Computed values

(NH4)2Mn(SO4)F3 (#14)
functional: hybrid DFT (HSE06)
maximum absolute local magnetic moment on Mn (atomic-sphere integration): 3.24 μ_B

C14H11EuN2O11 (#2)
functional: r²SCAN+rVV10 shifted to the HSE06 gap
refractive index n for 589 nm light polarised at 23° to the c axis: 1.54
index of refraction at 19° to the b-axis for a wavelength of 589 nm: 1.85
refractive index at 589 nm in a direction 27° from the a axis: 1.95

La2Cu2Zn15 (#166)
functional: DFT (r2SCAN)
mean Bader effective charge QB of La: 1.40 e
mean Bader effective charge QB of Cu: -0.22 e
mean Bader effective charge QB of Zn: -0.16 e

PbHBrF2 (#11)
functional: DFT (r2SCAN)
average Bader volume per Pb atom: 21.9 Å³
average Bader volume per H atom: 0.9 Å³
average Bader volume per Br atom: 31.2 Å³
average Bader volume per F atom: 14.9 Å³

ordered AgAlTe1.5S0.5 (#5)
functional: r²SCAN+rVV10
m*_DOS (electrons): 0.19 m₀
electron effective density of states (Nc) at 300 K: 2e+18 cm⁻³
energy distance from the lowest conduction band to the next: 0.70 eV
hole effective mass: 0.53 m₀
hole density-of-states effective mass: 0.71 m₀
valence band effective density of states Nv at 300 K: 1.5e+19 cm⁻³

rock-salt ScBi (Fm-3m)
functional: r²SCAN+rVV10
density of states at the Fermi level: 0.16 per eV per atom

Rb3RhF6 (#12)
functional: r²SCAN shifted to the HSE06 gap
long-wavelength limit of the optical refractive index n∞: 1.50
ε∞: 2.26
refractive index at 589 nm: 1.51
birefringence Δn at long wavelengths: 0.006
birefringence Δn at 589 nm: 0.006
νd: 67

MgTaCoRu (#216)
functional: DFT (r2SCAN)
Fermi-level DOS projected onto Ta 5d orbitals (per eV per Ta atom): 0.18
Fermi-level DOS projected onto Co 3d orbitals (per eV per Co atom): 0.20
Fermi-level DOS projected onto Ru 4d orbitals (per eV per Ru atom): 0.13